Calculated properties

We ran optB88-vdW on an ultrathin sheet of 1T-PtSSe (3-layer-thick film) (remark: doubtful) and found that its ionization potential is 6.17 eV. We ran HSE06@PBE on the (010) surface of Ga3AlAs3Sb in Cm (4.1 Å film) and found that its ionization potential is 5.54 eV. We ran SCAN on an ultrathin sheet of Pt2 S3 Se3 Sn1 in Cm, No. 8 (layer number N = 1) (remark: doubtful) and found that its ionization potential is 5.82 eV. We ran r²SCAN on the (100) surface of InGaAl2N4 in I-4 (4.5 Å film) and found that its ionization potential is 4.60 eV. We ran GGA-PBE on a (010) slab of Nb1 O5 Ta1 in P2_1/m, No. 11 (t_film = 3.8 Å) and found that its ionization potential is 6.55 eV. We ran rSCAN on a (11-20) slab of Al2 P1 Sb1 in R3m, No. 160 (t_film = 4.1 Å) and found that its ionization potential is 5.83 eV. When an ultrathin sheet of S1 Se3 W2 in Cm, No. 8 (layer number N = 1) is calculated with vdW-DF, the ionization potential is 5.53 eV. We ran HSE06 on a sheet of BiSbTe3 in R3m (1 layer) (remark: doubtful) and found that its ionization potential is 5.45 eV. When a (110) slab of S2 Sn1 in I-42d, No. 122 (t_film = 12.2 Å) is calculated with r2SCAN+D3(BJ), the ionization potential is 6.76 eV. Measurements on S2 Sn1 (P-3m1) find an ionisation energy of 6.44 eV (single crystal, 300 K, slight surface contamination, possible band bending, XPS). We ran GGA-PBEsol on a (11-20) slab of 2H-CuInO2 in P6_3/mmc, No. 194 (t_film = 6.6 Å) and found that its ionization potential is 4.77 eV. When a sheet of Bi2Te3 in R-3m (2 layers) is calculated with r2SCAN+D3(BJ), the ionization potential is 5.09 eV. In experiments on Bi2Te3 (R-3m), the ionisation energy is 5.3 eV (photoemission threshold). When a (010) slab of Al3 Ga1 P4 in Cm, No. 8 (t_film = 5.8 Å) is calculated with PBE+D3(BJ), the ionization potential is 5.65 eV. When a sheet of PbBr2 is calculated with r²SCAN, the ionization potential is 7.33 eV. When the (11-20) surface of Cd2PI in P3m1 (8.7 Å film) is calculated with HSE06@PBE, the ionization potential is 5.75 eV. We ran r²SCAN on a (11-20) slab of In3 N1 P2 in P3m1, No. 156 (t_film = 5.9 Å) and found that its ionization potential is 5.20 eV. When a neutral Al vacancy in a sheet of MgAl2H8 (44-atom cell) is calculated with SCAN (remark: doubtful), the ionization potential is 6.58 eV. When an ultrathin sheet of In4 S1 Se1 Te2 in Pm, No. 6 (layer number N = 1) is calculated with PBE+D3(BJ), the ionization potential is 5.69 eV. We ran optB88-vdW on a (010) slab of Al1 In2 N5 Sc2 in Imm2, No. 44 (t_film = 9.1 Å) and found that its ionization potential is 4.48 eV. We ran GGA-PBE on a (100) slab of In3 P2 Sb1 in I-4m2, No. 119 (t_film = 6.5 Å) and found that its ionization potential is 4.72 eV. When an ultrathin sheet of S3 Se1 Sn2 is calculated with r2SCAN+D3(BJ), the ionization potential is 6.51 eV. We ran LDA on a (11-20) slab of CuPt-ordered InGaSb2 (t_film = 8.9 Å) and found that its ionization potential is 4.72 eV. We ran GGA-PBE on a (11-20) slab of Br1 Cd1 N1 Zn1 in R3m, No. 160 (t_film = 5.2 Å) and found that its ionization potential is 4.99 eV. When the (010) surface of SrCl2 in Pnnm (16.6 Å film) is calculated with GGA-PBEsol, the ionization potential is 7.54 eV. When a (010) slab of B1 C5 Li1 in Amm2, No. 38 (t_film = 7.6 Å) is calculated with PBEsol+D3(BJ), the ionization potential is 5.10 eV.